Calculated properties

formula; system; functional; remark; E_onset(with defect) − E_onset(without defect) for the same atom's O K-edge absorption [eV]; defect-induced shift of the same atom's O K-edge absorption centroid [eV]
amorphous InGaZnO4 quenched at 270 K/ps; "O atom (neighbours Zn at 1.92 Å (which has 4 O), Ga at 1.99 Å (5 O), In at 2.05 Å (4 O), Zn at 2.14 Å (5 O); 1.76 Å from the defect) at an O vacancy (charge +2; the missing O was bonded to 2 In and 2 Zn; nearest metals Zn at 1.6 Å, Zn at 1.9 Å, In at 2.5 Å, In at 2.6 Å and Ga at 3.0 Å)"; LAK with a full core hole on r2SCAN geometries; "such values missed their lab check; a learned potential made the glass; includes a lasting rearrangement of the glass"; -0.48; 0.24